Calculated properties

Formula	Space group	System	Theory	Remark	Result
GePtS2Se2	P3m1, trigonal	+3% biaxial strain in the (0001) plane	PBE+D3(BJ)	doubtful: the average over energy may be far from the value at the Fermi level itself, and can even change the other way	average DOS within approximately ±0.4 eV of the Fermi level 0.210 states/eV per atom
Mn5Si3-type pentamolybdenum trisilicide	-	-	r2SCAN	doubtful: the average over energy may be far from the value at the Fermi level itself, and can even change the other way	average DOS within approximately ±0.4 eV of the Fermi level 0.787 states/eV per atom
alpha-argentic fluoride	Pbca, orthorhombic	+2% biaxial strain in the (001) plane	optB88-vdW	-	average DOS within approximately ±0.4 eV of the Fermi level 0.551 states/eV per atom; E(ε) − E(0) 1.506 meV/atom; average in-plane stress (tensile positive) 1.967 GPa
CuPb4Se4S4	R3m, rhombohedral	-1.2% biaxial strain in the (0001) plane	PBE+D3	-	average DOS within approximately ±0.4 eV of the Fermi level 0.456 states/eV per atom
Ta5NbV2C8	P2/m	+0.5% uniaxial strain along [100]	r2SCAN	-	average DOS within approximately ±0.4 eV of the Fermi level 0.373 states/eV per atom; E(ε) − E(0) 0.440 meV/atom; tension-positive uniaxial stress 2.706 GPa
B2NAs	Pm, monoclinic	+4.5% shear strain between [001] and [010]	r2SCAN	-	average DOS within approximately ±0.4 eV of the Fermi level 0.110 states/eV per atom; E(ε) − E(0) 9.854 meV/atom; shear stress 6.888 GPa
HfZr4NbN6	Cm, monoclinic	-	LAK	-	average DOS within approximately ±0.4 eV of the Fermi level 0.340 states/eV per atom
TaMoN2	P-6	+3% uniaxial strain along [11-20]	r2SCAN	-	average DOS within approximately ±0.4 eV of the Fermi level 0.420 states/eV per atom